hydrogen interstitial (H_i) in a-Al-Sn-Zn-O with Al:Sn:Zn = 1:2:4, averaged across sites by DD-PBE0 (remark: a learned potential made the glass; leaves out levels buried in the valence band, so may be too shallow) -> filled H KS level vs. CBM, -1 charge state -3.30 eV